TaMo2N3 (tantalum molybdenum nitride) (P63/mmc, hexagonal)
functional: PET-MAD-S 1.6 (machine-learned potential)
G_VRH: 177.1 GPa
E_Hill: 442.3 GPa
total energy with respect to the P-6m2-ordered phase: -5.110 meV atom⁻¹

SnPtS4 (tin platinum sulfide) (P3m1, trigonal)
functional: PBE+D3(BJ)
G_VRH: 26.67 GPa
E_Hill: 66.44 GPa
C11: 156.8 GPa
C12: 45.81 GPa
C13: 18.07 GPa

Li-Pt-Cd compound LiPtCd2 (Fm-3m, cubic)
functional: PET-OMAD-S (machine-learned potential)
G_VRH: 22.77 GPa
E_Hill: 63.23 GPa
C11: 100.7 GPa
C12: 91.37 GPa
C44: 55.58 GPa
ν_VRH: 0.388

InGaAsSb (Pmm2, orthorhombic)
functional: PET-OMat-S (machine-learned potential)
G_VRH: 25.28 GPa
E_Hill: 63.93 GPa

VHfCN (P4/mmm)
functional: MACE-MPA-0 (machine-learned potential)
G_VRH: 162.4 GPa
E_Hill: 398.9 GPa
C11: 453.8 GPa
C12: 166.7 GPa
C13: 101.9 GPa
C33: 550.8 GPa

Sc2Cd3SnO8 (scandium cadmium tin oxide) (Cm, monoclinic)
functional: SevenNet-0+D3(BJ) (machine-learned potential)
G_VRH: 23.12 GPa
E_Hill: 64.31 GPa
ν_VRH: 0.391
polycrystalline longitudinal sound velocity: 4.762 km s⁻¹
polycrystalline shear wave velocity: 2.018 km s⁻¹
Debye temperature (elastic): 281.3 K

rock salt SnSe (Fm-3m, cubic)
functional: r2SCAN meta-GGA
G_VRH: 32.31 GPa
E_Hill: 80.84 GPa
C11: 138.5 GPa
C12: 11.97 GPa
C44: 19.87 GPa
ν_VRH: 0.251
measured: SnSe (Pnma): Young's modulus 26.4 GPa (ultrasonic pulse echo); SnSe (α, Pnma): shear modulus 16 GPa, Poisson's ratio 0.22

Pb2HfRuO6 (lead hafnium ruthenium oxide) (C2/m, monoclinic)
functional: MACE-MPA-0 (machine-learned potential)
G_VRH: 57.04 GPa
E_Hill: 152.9 GPa

In2AlNSb2 (P3m1, trigonal)
functional: MACE-MPA-0 (machine-learned potential)
G_VRH: 13.76 GPa
E_Hill: 37.89 GPa
C11: 65.51 GPa
C12: 38.27 GPa
C13: 40.35 GPa
C33: 101.3 GPa

CoZnOTe (P3m1, trigonal)
functional: CHGNet 0.3.0 (machine-learned potential)
G_VRH: 8.29 GPa
E_Hill: 23.31 GPa
C11: 47.07 GPa
C12: 26.69 GPa
C13: 41.54 GPa
C33: 100.9 GPa

LaSc2AlN4 (lanthanum scandium aluminum nitride) (P2/m, monoclinic), keeping the YSc2AlN4 lattice
functional: DFT (PBE)
G_VRH: 106.4 GPa
E_Hill: 277.1 GPa
ν_VRH: 0.302
polycrystalline longitudinal sound velocity: 8.243 km s⁻¹
polycrystalline shear wave velocity: 4.393 km s⁻¹
Debye temperature (elastic): 643.0 K

Pb2ZrTiO6 (Pmm2), started as Pmm2
functional: PBEsol+U
remark: doubtful: the cell is unstable against strain in DFT
G_VRH: 34.84 GPa
E_Hill: 94.72 GPa
ν_VRH: 0.359
polycrystalline longitudinal sound velocity: 4.474 km s⁻¹
polycrystalline shear wave velocity: 2.097 km s⁻¹
Debye temperature (elastic): 294.3 K
measured: PbZr0.5Ti0.5O3 (alloy): shear modulus 30 GPa (ceramic, sample possibly porous)

Fe-Co-Cd-Pb compound FeCoCdPb (P4mm, tetragonal)
functional: SevenNet-l3i5 (machine-learned potential)
G_VRH: 18.59 GPa
E_Hill: 52.36 GPa
C11: 108.5 GPa
C12: 95.56 GPa
C13: 85.84 GPa
C33: 109.3 GPa

SnGe2S3 (P3m1)
functional: DFT (PBEsol)
G_VRH: 31.38 GPa
E_Hill: 78.32 GPa
C11: 115.5 GPa
C12: 25.47 GPa
C13: 36.10 GPa
C33: 58.78 GPa

Ge4S2SeTe (C2/m, monoclinic)
functional: MACE-MPA-0 (machine-learned potential)
G_VRH: 30.75 GPa
E_Hill: 78.54 GPa
ν_VRH: 0.277
polycrystalline longitudinal sound velocity: 4.385 km s⁻¹
polycrystalline shear wave velocity: 2.434 km s⁻¹
Debye temperature (elastic): 286.1 K

ordered Na1.5Li1.5Sb (P3m1, trigonal)
functional: PET-MAD-S 1.6 (machine-learned potential)
G_VRH: 10.70 GPa
E_Hill: 27.45 GPa
C11: 41.06 GPa
C12: 22.78 GPa
C13: 1.60 GPa
C33: 55.87 GPa